With HSE06 hybrid DFT, we obtain for V_Si near the interface of SiO2 on the 4H polytype of SiC, (11-20) face (0.7 Å into the 4H-SiC from interface 2, at a site bonded to 3 C + 1 O) (remark: one site in one model; the defect moves or rebonds away from this site; includes a wider rearrangement of the stack; not converged with the cell's size; this method missed its lab check) a transition level above valence band of 4H-SiC (+2/+1) of 1.23 eV, a transition level below conduction band of 4H-SiC (+2/+1) of 1.90 eV, a transition level above valence band of amorphous SiO2 (+2/+1) of 3.34 eV and a transition level below conduction band of amorphous SiO2 (+2/+1) of 4.13 eV.